Computed values

According to rev-vdW-DF2, CH3N(C)CH adsorbed on W(110) (remark: this method missed its lab check) has a ΔE_f (vs. CH4(g), NH3(g), H2(g)) of 2.30 eV.
At the r2SCAN+rVV10//rev-vdW-DF2 level, CH2CHC(O)CHCCHC adsorbed on the Ni(111) surface (remark: the same calculation in rev-vdW-DF2 missed its lab check) shows a ΔE_f (vs. CH4(g), H2O(g), H2(g)) of 8.55 eV.
At the rev-vdW-DF2 level, PO(ads) on IrAl(110) with Al/Ir termination (remark: this method missed its lab check) shows a ΔE_f (vs. H2O(g), PH3(g), H2(g)) of -1.73 eV.
At the RPBE//rev-vdW-DF2 level, Ta((CH3)3CN)(N(CH3)2)2 adsorbed on Al-terminated Al3Ta(110) (remark: the same calculation in rev-vdW-DF2 missed its lab check) shows a ΔE_form (ref. Ta(s), CH4(g), NH3(g), H2(g)) of 7.50 eV.
At the optB88-vdW//rev-vdW-DF2 level, NH2 on F/Mo(110) at an F precoverage of 7.1 atoms/nm² (1.12 nm² surface supercell) (remark: the same calculation in rev-vdW-DF2 missed its lab check on clean surfaces) shows a formation energy relative to NH3(g) and H2(g) of -1.01 eV and a coverage-induced change in adsorption energy from the clean surface (positive if weaker) of 0.25 eV.
According to HSE, N occupying the oxygen site in a-Ga2O3 (on a threefold O site with Ga neighbors at 1.79, 1.86 and 1.98 Å in the pristine host, Fermi energy at the conduction band edge, with respect to ½N2 and ½O2) (remark: a learned potential made the glass; not checked against measurements, and a related check on crystals missed; one site in one model) has a formation energy in charge state +1 of 6.93 eV and a formation energy in charge state -1 of 3.36 eV.
According to r2SCAN+rVV10//rev-vdW-DF2, the cyclic adsorbate cyclo[CCCH2CH2CHCHCH2CH2] on a Ru(0001) slab (remark: the same calculation in rev-vdW-DF2 missed its lab check) has a formation energy relative to CH4(g) and H2(g) of 6.75 eV.
At the r2SCAN+rVV10//rev-vdW-DF2 level, AlH2Cp adsorbed on Al/Co-terminated CoAl(110) (remark: the same calculation in rev-vdW-DF2 missed its lab check; the slab's lower magnetic state isn't used) shows a formation energy (against AlH2Cp(g)) of -4.54 eV and a formation energy referenced to solid Al and gas-phase CH4 and H2 of 2.87 eV.
According to optB88-vdW//rev-vdW-DF2, CCHCHCCHCC adsorbed on Rh(211) (remark: the same calculation in rev-vdW-DF2 missed its lab check) has a formation energy relative to CH4(g) and H2(g) of 7.39 eV.
At the r²SCAN level, molecular O2 at an interstitial site in a-InGaZnO4 generated with a cooling rate of 270 K/ps (averaged over sites adjacent to voids, E_F at the CBM, relative to O2 gas) (remark: a learned potential made the glass; not checked against measurements, and a related check on crystals missed; without dispersion) shows a formation energy in charge state 0 of 0.31 eV, a formation energy in charge state -1 of -0.22 eV and a formation energy in charge state -2 of -0.46 eV.
According to r2SCAN+rVV10//rev-vdW-DF2, OSiO adsorbed on Al-terminated γ-TiAl(110) (remark: the same calculation in rev-vdW-DF2 missed its lab check; the slab's lower magnetic state isn't used) has a ΔE_f (vs. H2O(g), SiH4(g), H2(g)) of -3.25 eV.
According to r²SCAN, Cl on O's site in amorphous In-Zn oxide (In:Zn = 1:3) (at an O site originally bonded to Zn at 1.97 Å, Zn at 1.99 Å, Zn at 2.06 Å, In at 2.22 Å, Fermi level at the conduction band minimum, against ½Cl2 and ½O2) (remark: a learned potential made the glass; not checked against measurements; one site in one model) has a formation energy in charge state +1 of 0.89 eV.
According to rev-vdW-DF2, cyclo[CH2CHCHCHCH2CHCHCH] on Si-terminated PtSi(011) (axes b < a < c) (remark: this method missed its lab check) has a formation energy relative to CH4(g) and H2(g) of 6.82 eV.
According to HISS, a germanium vacancy (V_Ge) near the interface of SiO2 with (001)-oriented Si0.75Ge0.25 biaxially strained to match silicon (0.5 Å into the Si0.75Ge0.25 from interface 1, at a site bonded to 1 Ge + 3 Si, Fermi level at the VBM of Si0.75Ge0.25, against Ge) (remark: one site in one model; includes a wider rearrangement of the stack; not checked against measurements) has a defect formation energy in charge state 0 of 0.66 eV.
According to r²SCAN, Cl occupying the oxygen site in a-In2O3 (oxygen position formerly bound to four indium atoms at 2.12, 2.15, 2.17 and 2.47 Å, Fermi level at the bottom of the conduction band, relative to half a molecule each of Cl2 and O2) (remark: a learned potential made the glass; not checked against measurements; one site in one model) has a formation energy in charge state +1 of 0.82 eV.
According to RPBE//rev-vdW-DF2, CH3CNC(CH2)CH2 adsorbed on Al-terminated θ-CuAl2(001) (remark: the same calculation in rev-vdW-DF2 missed its lab check) has a ΔE_f (vs. CH4(g), NH3(g), H2(g)) of 6.08 eV.
According to RPBE//rev-vdW-DF2, adsorbed Al(C2H5)Cl on Al-terminated Al3Ti(110) (remark: the same calculation in rev-vdW-DF2 missed its lab check) has a ΔE_form (ref. Al(s), CH4(g), HCl(g), H2(g)) of -0.12 eV.
At the r2SCAN+rVV10//rev-vdW-DF2 level, adsorbed CH3N(CH3)CH2CHN(CH2)CH2 on Si-terminated NiSi2(111) (remark: the same calculation in rev-vdW-DF2 missed its lab check) shows a ΔE_f (vs. CH4(g), NH3(g), H2(g)) of 5.85 eV.
According to rev-vdW-DF2, NbHCp adsorbed on Si-terminated NbSi2(10-12) (remark: this method missed its lab check) has a formation energy referenced to solid Nb and gas-phase CH4 and H2 of 2.88 eV.
According to HSE06 (relaxed in HSE06), a substitutional chlorine impurity (Cl_O) in amorphous In-Ga-Zn-O of composition In:Ga:Zn = 1:3:2 (in place of an O atom that was bonded to Ga at 1.82 and 1.88 Å and Zn at 1.94 Å, Fermi level at the bottom of the conduction band, with 1/2 Cl2 and 1/2 O2 as references) (remark: a learned potential made the glass; not checked against measurements; one site in one model) has a formation energy in charge state +1 of 2.36 eV.
At the optB88-vdW//rev-vdW-DF2 level, NH2NH/Ir(111) with 1.9 acac nm⁻² preadsorbed (1.61 nm² cell, acac: acetylacetonate) (remark: the same calculation in rev-vdW-DF2 missed its lab check on clean surfaces) shows a formation energy relative to NH3(g) and H2(g) of 0.73 eV.
According to optB88-vdW//rev-vdW-DF2, Ru(dmbd)(CO)2 adsorbed on Ru/Si-terminated CsCl-type RuSi(110) (dmbd: 2,3-dimethylbutadiene) (remark: the same calculation in rev-vdW-DF2 missed its lab check) has a ΔE_form (ref. Ru(s), CH4(g), H2O(g), H2(g)) of 7.12 eV.
According to HISS, N on O's site in amorphous In-Ga oxide (In:Ga = 1:1) (at an O site originally bonded to Ga at 1.88 Å, Ga at 1.90 Å, In at 2.18 Å, Fermi level at the conduction band minimum, against ½N2 and ½O2) (remark: a learned potential made the glass; not checked against measurements, and a related check on crystals missed; one site in one model; may include the glass's own relaxation) has a formation energy in charge state +1 of 5.03 eV and a formation energy in charge state -1 of 3.39 eV.
According to HSE06 (relaxed in HSE06), interstitial F in amorphous In-Zn oxide (In:Zn = 1:1) (at a site where it rests at charge -1 as a fluoride ion, with F bonded to Zn at 2.04 Å, In at 2.10 Å, Zn at 2.11 Å, Fermi level at the conduction band minimum, against ½F2) (remark: a learned potential made the glass; not checked against measurements; one site in one model) has a formation energy in charge state -1 of -3.22 eV.